First-principles data

## Zr5As2Te4 (space group C2/m)
r2SCAN+rVV10 results
density: 6.80 g cm⁻³
energy relative to the most stable decomposition products: -7 meV per atom
atomization energy per atom: 5.37 eV atom⁻¹
total density of states (TDOS) at E$_F$: 0.57 per eV per atom

## Sr$_2$Ca$_2$P$_2$O (space group I4/mmm, tetragonal)
r2SCAN results
density: 3.37 g cm⁻³
energy relative to the most stable decomposition products: -78 meV per atom
atomization energy per atom: 4.41 eV atom⁻¹

## stannite copper zinc germanium sulfide
r2SCAN results
density: 4.41 g cm⁻³
energy relative to the most stable decomposition products: -1 meV per atom
atomization energy per atom: 3.68 eV atom⁻¹
measured: density 4.354 g/cm³ (stannite, 300 K, X-ray)

## In$_2$SnTe (space group I$\bar{4}$2d, tetragonal)
r2SCAN+rVV10 results
density: 5.51 g cm⁻³
energy relative to the most stable decomposition products: 21 meV per atom
atomization energy per atom: 3.02 eV atom⁻¹

## Mn$_2$AlCr$_3$S$_8$ (space group R$\bar{3}$m, rhombohedral)
r2SCAN results
density: 3.52 g cm⁻³
energy relative to the most stable decomposition products: -2 meV per atom
atomization energy per atom: 4.29 eV atom⁻¹

## MnV$_2$O$_5$ (space group Cmcm, orthorhombic)
r2SCAN+U results
density: 3.73 g cm⁻³
energy relative to the most stable decomposition products: 15 meV per atom

## Ti$_2$ZnN (space group Cmcm, orthorhombic)
r2SCAN results
density: 5.78 g cm⁻³
energy relative to the most stable decomposition products: -8 meV per atom
atomization energy per atom: 5.08 eV atom⁻¹
total density of states (TDOS) at E$_F$: 0.52 per eV per atom

## Sb$_2$S (space group C2/m, monoclinic)
vdW-DF-cx results
density: 5.29 g cm⁻³
energy relative to the most stable decomposition products: 155 meV per atom
total density of states (TDOS) at E$_F$: 0.11 per eV per atom

## ordered CuAlTe$_{0.5}$S$_{1.5}$ (space group C2, monoclinic)
r2SCAN results
density: 4.13 g cm⁻³
energy relative to the most stable decomposition products: 46 meV per atom
atomization energy per atom: 4.05 eV atom⁻¹

## topaz (Al$_2$SiO$_4$F$_2$)
r2SCAN results
density: 3.56 g cm⁻³
energy relative to the most stable decomposition products: -45 meV per atom
atomization energy per atom: 6.20 eV atom⁻¹
measured: density 3.56 g/cm³ (topaz, F end member)

## Mn2CuB2 (space group P4/mbm)
r2SCAN results
density: 6.92 g cm⁻³
atomization energy per atom: 4.76 eV atom⁻¹
total density of states (TDOS) at E$_F$: 0.402 per eV per atom

## ordered AgI$_{1.5}$Br$_{0.5}$ (space group P$\bar{1}$, triclinic)
r2SCAN+rVV10 results
density: 6.02 g cm⁻³
atomization energy per atom: 2.25 eV atom⁻¹

## CuMn$_2$(PO$_4$)$_2$ (space group P2$_1$/c, monoclinic)
r2SCAN+U results
density: 3.88 g cm⁻³
energy relative to the most stable decomposition products: 26 meV per atom

## Cs$_2$Bi$_2$O$_5$ (space group P1, triclinic)
r2SCAN+rVV10 results
density: 6.43 g cm⁻³
energy relative to the most stable decomposition products: 18 meV per atom
atomization energy per atom: 3.67 eV atom⁻¹

## ordered In$_{0.25}$Al$_{0.75}$N (space group Cm, monoclinic)
r2SCAN results
density: 4.51 g cm⁻³
energy relative to the most stable decomposition products: 86 meV per atom
atomization energy per atom: 5.21 eV atom⁻¹

## ScIr$_2$O$_6$ (space group P$\bar{3}$1m, trigonal)
r2SCAN results
density: 8.56 g cm⁻³
energy relative to the most stable decomposition products: 110 meV per atom
atomization energy per atom: 5.52 eV atom⁻¹
total density of states (TDOS) at E$_F$: 0.45 per eV per atom

## C$_4$H$_4$N$_8$ (space group P2$_1$/c, monoclinic)
r2SCAN results
density: 1.62 g cm⁻³
energy relative to the most stable decomposition products: 457 meV per atom
atomization energy per atom: 4.55 eV atom⁻¹

## K$_2$Ti$_2$O$_5$ (space group C2/m, monoclinic)
r2SCAN results
density: 3.01 g cm⁻³
energy relative to the most stable decomposition products: 0 meV per atom
atomization energy per atom: 5.71 eV atom⁻¹

## As (space group I-43m)
r2SCAN+rVV10 results
density: 3.94 g cm⁻³
energy relative to the most stable decomposition products: 205 meV per atom
atomization energy per atom: 2.86 eV atom⁻¹
measured: As (R-3m): cohesive energy 2.96 eV per atom; As (metallic, trigonal, R-3m): density 5.727 g/cm³

## Y2Se3 (space group Fddd)
r2SCAN results
density: 4.73 g cm⁻³
energy relative to the most stable decomposition products: -94 meV per atom
atomization energy per atom: 5.36 eV atom⁻¹
measured: density 5.13 g/cm³

## K2PbF4 (space group P21/c)
r2SCAN results
density: 4.38 g cm⁻³
energy relative to the most stable decomposition products: 28 meV per atom
atomization energy per atom: 3.89 eV atom⁻¹

## TlGaTe$_2$ (space group I4/mcm, tetragonal)
r2SCAN+rVV10 results
density: 7.18 g cm⁻³
energy relative to the most stable decomposition products: -75 meV per atom
atomization energy per atom: 3.04 eV atom⁻¹

## Ca$_{10}$Si$_3$O$_{12}$(SO$_4$)$_3$F$_2$ (space group Pm, monoclinic)
r2SCAN results
density: 3.14 g cm⁻³
energy relative to the most stable decomposition products: 14 meV per atom
atomization energy per atom: 5.68 eV atom⁻¹
measured: Ca10Si3O12(SO4)3F2 (fluorellestadite, P63/m): density 3.106 g/cm³ (calculated from X-ray cell)

## Zn$_2$TiON$_2$ (space group P2$_1$, monoclinic)
r2SCAN results
density: 5.15 g cm⁻³
energy relative to the most stable decomposition products: -11 meV per atom
atomization energy per atom: 4.61 eV atom⁻¹

## Ti$_2$SiN (space group P6$_3$/mmc, hexagonal)
r2SCAN results
density: 4.68 g cm⁻³
energy relative to the most stable decomposition products: 59 meV per atom
atomization energy per atom: 6.02 eV atom⁻¹
total density of states (TDOS) at E$_F$: 0.32 per eV per atom

## FeVO4 (space group I41md)
r2SCAN+U results
density: 4.69 g cm⁻³
energy relative to the most stable decomposition products: 88 meV per atom
measured: FeVO4 (P-1): density 3650 kg/m³

## SrCuF4 (space group I4/mcm)
r2SCAN results
density: 4.45 g cm⁻³
energy relative to the most stable decomposition products: -11 meV per atom
atomization energy per atom: 4.59 eV atom⁻¹

## ordered Hf$_{0.5}$Zr$_{2.5}$N$_2$ (space group C2/m, monoclinic)
r2SCAN results
density: 7.93 g cm⁻³
energy relative to the most stable decomposition products: 52 meV per atom
atomization energy per atom: 6.96 eV atom⁻¹
total density of states (TDOS) at E$_F$: 0.48 per eV per atom

## Ca$_2$AlVO$_5$ (space group Ima2, orthorhombic)
r2SCAN results
density: 3.69 g cm⁻³
energy relative to the most stable decomposition products: -12 meV per atom
atomization energy per atom: 6.10 eV atom⁻¹

## rock-salt BaTe (space group Fm$\bar{3}$m, cubic)
r2SCAN results
density: 4.99 g cm⁻³
energy relative to the most stable decomposition products: -312 meV per atom
atomization energy per atom: 4.27 eV atom⁻¹
measured: density 5.13 g/cm³ (298 K), cohesive energy 707 kJ/mol (heats of formation)

## MnAl5 (space group C2/m)
r2SCAN results
density: 3.46 g cm⁻³
energy relative to the most stable decomposition products: 47 meV per atom
atomization energy per atom: 3.64 eV atom⁻¹
total density of states (TDOS) at E$_F$: 0.47 per eV per atom

## TiFe$_6$Ge$_6$ (space group P6/mmm, hexagonal)
r2SCAN results
density: 7.70 g cm⁻³
energy relative to the most stable decomposition products: 7 meV per atom
atomization energy per atom: 4.45 eV atom⁻¹
total density of states (TDOS) at E$_F$: 0.16 per eV per atom